First-principles data

At the DFT-r2SCAN level, a neutral Pt vacancy in L12 Pt3In (Pm-3m) (Pt-rich) shows an energy of formation of 1.1 eV. According to r2SCAN+rVV10, the (1 1 0) surface of germanium difluoride (No. 62) (Ge-terminated, with F beneath, from the bulk band edges) has an E_vac − E_CBM of 2.8 eV. At the r2SCAN+rVV10 with HSE06 band edges level, a missing nitrogen atom in C₃H₁₂NNaO₈P₂ (No. 2) (remark: further charges may be stable) shows a (+1/-1) transition level above the valence band of 2.58 eV and a (+1/-1) transition level below the conduction band of 4.09 eV. According to DFT-r2SCAN, the (010) surface of Y5S7 (C2/m) (ending in Y5S7 over Y5S7) has a surface energy γ of 1.2 J m⁻². According to DFT-HSE06, B on Ga's site next to interstitial Ga in wurtzite GaN (P63mc) (remark: the host may rearrange around B_Ga–Ga_i(-1)) has a net spin moment at charge -1 of 0 μ_B. According to r2SCAN with HSE06 band edges, a missing selenium atom in Mg₂GeSe₄ (No. 62) (8d site (0.17, 0.52, 0.25)) (remark: further charges may be stable) has a zero-phonon line (ZPL) for electron capture at q = +1 of 1.66 eV, a Franck–Condon relaxation energy on electron trapping by the +1 charge state of 0.90 eV, an average phonon energy for electron capture in charge state +1 of 25 meV, a Huang–Rhys factor (lower bound) for electron capture in the +1 charge state of 36.4, a classical activation energy for non-radiative electron capture by a centre of charge +1 of 0.16 eV and a luminescence peak if a centre of charge +1 captures an electron radiatively of 0.76 eV. According to DFT-r2SCAN, lutetium aluminum garnet (LuAG) has a formation energy from the elements of -3.6 eV/atom. According to r2SCAN with HSE06 band edges, vanadium-site silicon in BaV₈O₂₁ (No. 2) (Wyck. 2i, x/a = 0.46, y/b = 0.18, z/c = 0.08) has a number of singly occupied orbitals in the +2 charge state of 1, a number of singly occupied orbitals in the +1 charge state of 0.00, a number of singly occupied orbitals in the 0 charge state of 1 and a number of singly occupied orbitals in the -1 charge state of 0.00. According to DFT-r2SCAN, the (1 0 1) surface of LaCuMnSe₃ (No. 11) (Se-terminated, with Mn beneath, from the bulk band edges) has an ionization potential of 5.5 eV. At the PBE0 level, zirconium-site yttrium adjacent to hafnium-site scandium in ordered Hf₀.₅Zr₀.₅O₂ (No. 7) (long-range-ordered alloy) (remark: the host may rearrange around Sc_Hf–Y_Zr(+1)) shows a (+1/0) donor level above the valence band of 1.10 eV. According to r2SCAN+rVV10, a neutral missing indium atom in AgInTeSe (No. 24) (in the indium-rich limit) has an energy of formation of 3.0 eV. At the DFT-HSE06 level, oxygen-site fluorine adjacent to oxygen-site fluorine in rhombohedral lanthanum aluminate (No. 167) shows a binding energy (positive = bound) for Fermi energy at the valence band edge of -0.20 eV, a binding energy (positive = bound) for Fermi energy at mid-gap of -0.20 eV, a binding energy (positive = bound) for Fermi energy at the conduction band edge of -0.20 eV and a binding energy (positive = bound) for neutral defects of -0.20 eV. At the DFT-r2SCAN level, a dilute La dopant in YMoC₂ (No. 62) (remark: it replaces Y) shows a dissolution enthalpy under solute-saturated conditions of 1.07 eV and a solute relaxation volume of 6.0 Å³ per solute atom. According to DFT-r2SCAN, a configurationally random alloy of V₀.₇₃₃Mn₀.₂₆₇B (No. 63) has an average sphere-integrated spin moment magnitude per V atom of 0.05 μ_B and an average sphere-integrated spin moment magnitude per Mn atom of 2.19 μ_B. At the DFT-r2SCAN level, the (1 1 1) surface of Heusler YAu₂In (No. 225) (terminated by a half-occupied layer of In, with Au beneath) shows a direction-averaged surface stress (tensile positive) of 0.9 N/m. According to DFT-r2SCAN, the (1 0 1) surface of ZrTiNi₂Cu₂Al₂ (No. 115) (ZrTi-terminated, with Ni beneath and, on the other side, Cu-terminated, with Cu and 2 Al beneath) has a mean specific surface energy of 2.11 J m⁻² and a directionally averaged mean tensile surface stress f of 3.3 N/m. According to DFT-r2SCAN, the (0 0 1) surface of YPd₂Si₂ (No. 139) (terminated by a half-occupied layer of Y, with Si beneath) has a direction-averaged surface stress (tensile positive) of 0.8 N/m. According to DFT-r2SCAN, the (001) surface of W3CoB3 (Cmcm) (ending in half a plane of Co over WB) has a shift of the outer Co atoms toward the vacuum, relative to the slab midplane of -0.19 Å. At the r2SCAN+rVV10 with HSE06 band edges level, a missing barium atom in BaGeSiS₄ (No. 11) (remark: further charges may be stable) shows a (+2/0) transition level above the valence band of 0.92 eV, a (+2/0) transition level below the conduction band of 2.48 eV, a (0/-2) transition level above the valence band of 1.40 eV and a (0/-2) transition level below the conduction band of 2.00 eV. According to RPA+ on r2SCAN's orbitals, Feᵢ migration in zincblende boron nitride (q = +2) (remark: At the highest saddle the closed shell isn't the lowest electronic state; this method missed its lab check) has a migration barrier in all three dimensions of 3.40 eV. According to r2SCAN with HSE06 band edges, antisite fluorine on the oxygen sublattice in yttrium oxyfluoride (No. 62) (remark: further charges may be stable) has a no-phonon line energy for hole trapping by the defect in charge state 0 of 5.45 eV, an E_rel (h⁺ capture at q = 0) of 1.43 eV, a mean phonon energy Eph for capture of a hole by the 0 charge state of 50 meV, a lower limit on the Huang–Rhys factor for hole capture by a center of charge 0 of 28.7, a classical NMP hole-capture barrier (initial charge state 0) of 2.81 eV and a PL band maximum ħω_max for radiative capture of a VBM hole in charge state 0 of 4.01 eV. According to r2SCAN with HSE06 band edges, interstitial F in Sr2NF (Fd-3m) (remark: further charges may be stable) has a zero-phonon line (ZPL) for electron capture at q = 0 of 1.77 eV, a Franck–Condon relaxation energy on electron trapping by the 0 charge state of 0.58 eV, an average phonon energy for electron capture in charge state 0 of 40 meV, a Huang–Rhys factor (lower bound) for electron capture in the 0 charge state of 14.3, a classical activation energy for non-radiative electron capture by a centre of charge 0 of 0.62 eV and a luminescence peak if a centre of charge 0 captures an electron radiatively of 1.19 eV. According to r2SCAN+rVV10, KNbH2Cl8 (P-1) has a formation energy from the elements of -1.4 eV/atom. At the r2SCAN with HSE06 band edges level, aluminum-site magnesium in K₂LiAlP₂ (No. 72) (growth conditions giving the lowest defect formation energy) (remark: further charges may be stable) shows a defect formation energy at mid-gap of -0.17 eV.